PtSbAs in P2₁3, cubic
functional: r2SCAN meta-GGA
B_0: 133 GPa

CaGeP₂O₈ in C2/m, monoclinic
functional: r2SCAN meta-GGA
B_0: 93 GPa

Ga₄Zn₂Sr₃ in C2/m, monoclinic
functional: r2SCAN meta-GGA
B_0: 41 GPa

Er4Ni2InGe4 in C2/m
functional: r2SCAN meta-GGA
B_0: 100 GPa

Ta2V3Mn in P63/mmc
functional: r2SCAN meta-GGA
B_0: 228 GPa

Ru₂NdGe₂ in I4/mmm, tetragonal
functional: r2SCAN meta-GGA
B_0: 136 GPa

Al₄AuPdSr₂ in Amm2, orthorhombic
functional: r2SCAN meta-GGA
B_0: 57 GPa

Sr4SeS3 in Pm-3m
functional: r2SCAN+rVV10
B_0: 52 GPa

BaCoO2 in P3121
functional: r2SCAN+U
B_0: 91 GPa

MgNiCo3O8 in R-3m
functional: r2SCAN+U
B_0: 111 GPa

VNaTeO₅ in P2₁/c, monoclinic
functional: r2SCAN meta-GGA
B_0: 39 GPa

Ir₃Fe₅ in Cmmm, orthorhombic
functional: r2SCAN meta-GGA
B_0: 237 GPa

NpBa₂Rb₃O₆ in C2/m, monoclinic
functional: r2SCAN meta-GGA
B_0: 57 GPa

Y6MoO12 in R-3
functional: r2SCAN meta-GGA
B_0: 155 GPa

V₄Ag₂SrO₁₂ in P4/nbm, tetragonal
functional: r2SCAN meta-GGA
B_0: 60 GPa

Cu(C4H4N2)(SCN) in P21
functional: r2SCAN+rVV10
B_0: 20 GPa

Ba2VO4 in I4/mmm
functional: r2SCAN+U
B_0: 101 GPa

La3Pt2Zn2Si4 in Immm
functional: r2SCAN meta-GGA
B_0: 102 GPa

triple perovskite Ir₂Ba₃NaO₉ in P6₃/mmc, hexagonal
functional: r2SCAN meta-GGA
B_0: 91 GPa

CsCl-type GaRh
functional: r2SCAN meta-GGA
B_0: 211 GPa

Zn₆Zr₂Ca in P6/mmm, hexagonal
functional: r2SCAN meta-GGA
B_0: 89 GPa

IrYSi₃ in I4mm, tetragonal
functional: r2SCAN meta-GGA
B_0: 139 GPa

NpEu₆O₁₂ in R3̄, rhombohedral
functional: r2SCAN meta-GGA
B_0: 137 GPa

Ga₃PdNi₂ in P4/mmm, tetragonal
functional: r2SCAN meta-GGA
B_0: 172 GPa

In₂Pt₂La in I4/mmm, tetragonal
functional: r2SCAN meta-GGA
B_0: 110 GPa

VLiSi₂O₆ clinopyroxene in C2/c, monoclinic
functional: r2SCAN+U
B_0: 133 GPa

RhCoZr₄ in I422, tetragonal
functional: r2SCAN meta-GGA
B_0: 118 GPa

ZnCuSr in C2/m, monoclinic
functional: r2SCAN meta-GGA
B_0: 42 GPa

AlGaCo₂Fe₂V₂ in P4̄m2, tetragonal
functional: r2SCAN meta-GGA
B_0: 182 GPa

Ni₄MgY₂Ge₃ in P4̄m2, tetragonal
functional: r2SCAN meta-GGA
B_0: 120 GPa

CuRhSrBa in R3m, rhombohedral
functional: r2SCAN+rVV10
B_0: 26 GPa

TaNiO₄ in P2/c, monoclinic
functional: r2SCAN+U
B_0: 188 GPa